{"compound": "the aqueous cleavage of the Si-N bond of Si(NH2)3-NH2 (a cluster model of silicon nitride) by H3PO4", "system": "3 further explicit waters, etchant at 1 mol/L, an alternative to the lowest path found, associative path", "method": "r2SCAN-D4/SMD//B3LYP-D4", "remark": "this method missed its lab check; ωB97M-V's Si-N barriers are far below those from measured etch rates", "Gibbs free energy barrier at 25 °C (largest rise from the reactants or any preceding minimum) [kJ mol⁻¹]": 45.7}
{"compound": "Ga(OH)2(H2O)-AsH2 + H2O2 reaction in water (Ga–As bond oxidation, cluster model of GaAs)", "system": "2 further explicit waters, etchant at 1 mol/L, an alternative to the lowest path found, multistep oxidation", "method": "r2SCAN-D4/SMD//B3LYP-D4", "remark": "this method missed its lab check; the metal has fewer neighbors than in many solids, so may react far more easily than its film; the metal may hold too few waters; ωB97M-V's barriers on metals are below measured ones", "Gibbs free energy barrier at 25 °C (largest rise from the reactants or any preceding minimum) [kJ mol⁻¹]": 63.0}
{"compound": "the aqueous cleavage of the Zr-O bond of Zr(OH)3-OZr(OH)3 (a cluster model of ZrO2) by F⁻", "system": "3 further explicit waters, etchant at 1 mol/L, an alternative to the lowest path found, a path on which the metal first binds the new group", "method": "LC-ωPBE-D3(BJ)/SMD//B3LYP-D4", "remark": "this method missed its lab check; the metal has fewer neighbors than in many solids, so may react far more easily than its film; the metal may hold too few waters; ωB97M-V's barriers on metals are below measured ones; forms with a further bridge, which can be much lower, were left out", "Gibbs free energy barrier at 25 °C (largest rise from the reactants or any preceding minimum) [kJ mol⁻¹]": 50.6}
{"compound": "etch reaction in which H3PO4 in water breaks the Zn-O bond of Zn(OH)(H2O)2-OGa(OH)2(H2O) (a cluster mimicking IGZO, ITO or another oxide of In, Ga, Zn or Sn)", "system": "3 further explicit waters, etchant at 1 mol/L, a path on which the metal first binds the new group", "method": "r2SCAN-D4/SMD//B3LYP-D4", "remark": "this method missed its lab check; the metal has fewer neighbors than in many solids, so may react far more easily than its film; the metal may hold too few waters; ωB97M-V's barriers on metals are below measured ones; forms with a further bridge, which can be much lower, were left out", "Gibbs free energy barrier at 25 °C (largest rise from the reactants or any preceding minimum) [kJ mol⁻¹]": 17.8, "log10 k (Eyring, per bond, k in s⁻¹, 25 °C, 1 M etchant)": 9.7}
{"compound": "Si–C bond cleavage in the SiC or SiCO cluster model Si(OH)3-CH2SiH3 by F⁻ in aqueous solution", "system": "6 further explicit waters, etchant at 1 mol/L, associative path", "method": "r2SCAN-D4/SMD//B3LYP-D4", "remark": "this method missed its lab check", "Gibbs free energy barrier at 25 °C (largest rise from the reactants or any preceding minimum) [kJ mol⁻¹]": 132.7, "log10 k (Eyring, per bond, k in s⁻¹, 25 °C, 1 M etchant)": -10.5}
{"compound": "cleavage of the Si–N bond of the silicon nitride cluster model Si(NH2)(OH)2-NH2 by H3PO4 in aqueous solution", "system": "3 further explicit waters, etchant at 1 mol/L, associative path", "method": "ωB97M-V/C-PCM//B3LYP-D4", "remark": "this method missed its lab check; ωB97M-V's Si-N barriers are far below those from measured etch rates", "Gibbs free energy barrier at 25 °C (largest rise from the reactants or any preceding minimum) [kJ mol⁻¹]": 30.1, "log10 k (Eyring, per bond, k in s⁻¹, 25 °C, 1 M etchant)": 7.5}
{"compound": "aqueous Si(OSiH3)2(OH)-OSiH3 + HF + H3O⁺ reaction (Si–O cleavage, SiO2 cluster model)", "system": "3 further explicit waters, etchant at 1 mol/L, its parts already together, associative path", "method": "LC-ωPBE-D3(BJ)/SMD//B3LYP-D4", "remark": "this method missed its lab check", "Gibbs free energy barrier at 25 °C (largest rise from the reactants or any preceding minimum) [kJ mol⁻¹]": 73.8, "log10 of the per-bond transition state theory rate in s⁻¹ at 25 °C with 1 M preformed etchant complex": -0.1}
{"compound": "breaking of the Ga-P bond in a cluster model of GaP, Ga(OH)2(H2O)-PH2, on reaction with OH⁻ in the aqueous phase", "system": "3 further explicit waters, etchant at 1 mol/L, an alternative to the lowest path found, hydrolysis", "method": "PBE0-D3(BJ)/SMD//B3LYP-D4", "remark": "this method missed its lab check; the metal has fewer neighbors than in many solids, so may react far more easily than its film; the metal may hold too few waters; ωB97M-V's barriers on metals are below measured ones", "Gibbs free energy barrier at 25 °C (largest rise from the reactants or any preceding minimum) [kJ mol⁻¹]": 102.2}
{"compound": "aqueous cleavage of the Si-Si bond of SiH-Si at a corner of a ten-atom cage cut from silicon and capped with H, as on a (111) face (a cluster model of silicon) by F⁻", "system": "3 further explicit waters, etchant at 1 mol/L, an alternative to the lowest path found, associative path", "method": "ωB97M-V/C-PCM//B3LYP-D4", "remark": "this method missed its lab check; rough, as a constrained structure stands in for a saddle", "Gibbs free energy barrier at 25 °C (largest rise from the reactants or any preceding minimum) [kJ mol⁻¹]": 101.7}
{"compound": "the aqueous oxidation of the In-As bond of In(OH)2(H2O)-AsH2 (a cluster model of InAs) by H2O2 with H3O⁺", "system": "3 further explicit waters, etchant at 1 mol/L, its parts already together, multistep oxidation", "method": "r2SCAN-D4/SMD//B3LYP-D4", "remark": "this method missed its lab check; B3LYP-D4 and ωB97M-V disagree, so the saddle may be misplaced; the metal has fewer neighbors than in many solids, so may react far more easily than its film; the metal may hold too few waters; ωB97M-V's barriers on metals are below measured ones", "Gibbs energy of activation at 25 °C taken as the largest increase from the reactants or any preceding minimum on or off the reaction path [kJ mol⁻¹]": 72.4, "log10 of the per-bond transition state theory rate in s⁻¹ at 25 °C with 1 M preformed etchant complex": 0.1}
{"compound": "breaking of the Si-O bond in a cluster model of SiO2, Si(OSiH3)2(OCH3)-OSiH3, on reaction with HF2⁻ in the aqueous phase", "system": "3 further explicit waters, etchant at 1 mol/L, associative path", "method": "ωB97M-V/C-PCM//B3LYP-D4", "remark": "this method missed its lab check", "Gibbs free energy barrier at 25 °C (largest rise from the reactants or any preceding minimum) [kJ mol⁻¹]": 63.3, "log10 k (Eyring, per bond, k in s⁻¹, 25 °C, 1 M etchant)": 1.7}
{"compound": "cleavage of the Si–O bond in Si(CH3)2(OH)-OSi(OH)3, a molecular model of low-k organosilicate glass, by the HF2⁻ ion in water", "system": "3 further explicit waters, etchant at 1 mol/L, direct path with no adduct", "method": "PBE0-D3(BJ)/SMD//B3LYP-D4", "remark": "this method missed its lab check; a lower path may exist", "Gibbs free energy barrier at 25 °C (largest rise from the reactants or any preceding minimum) [kJ mol⁻¹]": 89.8, "log10 k (Eyring, per bond, k in s⁻¹, 25 °C, 1 M etchant)": -2.9}